Computed values

diamond cubic elemental silicon [Fd-3m], Al_Si-Co_i complex, charge 0, spin 1, about C3v symmetry, nucleus: Si with 4 Si at 2.35 to 2.36 Å, 4.58 Å from the atom with the most spin, mean of 3 alike
functional: HSE06 hybrid DFT
remark: the isotropic part lacks core polarization
principal ²⁹Si hyperfine value (smallest in size): -3.60 MHz
principal ²⁹Si hyperfine value (middle in size): -3.76 MHz
principal ²⁹Si hyperfine value (largest in size): -5.28 MHz

alpha-quartz SiO2 [P3221], Al on Si's site next to C on Si's site, charge 0, spin 1/2, about C1 symmetry, nucleus: Si with 4 O at 1.60 to 1.66 Å, 1.66 Å from the atom with the most spin
functional: HSE06 hybrid DFT
remark: the isotropic part lacks core polarization
principal ²⁹Si hyperfine value (smallest in size): 36.2 MHz
principal ²⁹Si hyperfine value (middle in size): 38.1 MHz
principal ²⁹Si hyperfine value (largest in size): 39.1 MHz

4H-carborundum, Si_C, 4H polytype, charge +1, spin 1/2, on the quasi-cubic site of C, about C1 symmetry, nucleus: Si with 3 C at 1.85 to 1.88 Å and 1 Si at 2.20 Å, 2.2 Å from the atom with the most spin
functional: HSE06 hybrid DFT
remark: the isotropic part lacks core polarization
principal ²⁹Si hyperfine value (smallest in size): 14.6 MHz
principal ²⁹Si hyperfine value (middle in size): 15.9 MHz
principal ²⁹Si hyperfine value (largest in size): -29.0 MHz

beta-trisilicon tetranitride [P63/m], V_N, charge +2, spin 1/2, on the N site with 3 Si at a mean 1.73 Å, about Cs symmetry, nucleus: Si with 4 N at 1.72 to 1.76 Å, 2.96 Å from the atom with the most spin, mean of 4 alike
functional: HSE06 hybrid DFT
remark: this charge is never the stable one; the isotropic part lacks core polarization
principal ²⁹Si hyperfine value (smallest in size): -4.97 MHz
principal ²⁹Si hyperfine value (middle in size): -5.07 MHz
principal ²⁹Si hyperfine value (largest in size): -6.11 MHz

orthorhombic disilicon dinitride oxide [Cmc21], N_O-H_i complex, charge +1, spin 1/2, about Cs symmetry, nucleus: Si with 1 O at 1.62 Å and 3 N at 1.72 to 1.73 Å, 3.84 Å from the atom with the most spin, mean of 2 alike
functional: HSE06 hybrid DFT
remark: the isotropic part lacks core polarization
principal ²⁹Si hyperfine value (smallest in size): 1.67 MHz
principal ²⁹Si hyperfine value (middle in size): 2.40 MHz
principal ²⁹Si hyperfine value (largest in size): 2.42 MHz